Calculated properties

Calculations on the first-order saddle point on the gas-phase ligand-exchange pathway from Al(CH3)2Cl + GeH4 to AlH(CH3)Cl + GeH3CH3 (singlet pathway) with ωB97X-D3(BJ) yield a d(Ge–C) of the forming bond of 2.37 Å and a Ge–C Mayer bond order (forming bond) of 0.45.